Computed values

crystal & space group & functional & calculated band gap [eV] \\
\hline
ZrNbFe₂P₂ & Pmn2₁, No. 31 & r2SCAN & 0.00 \\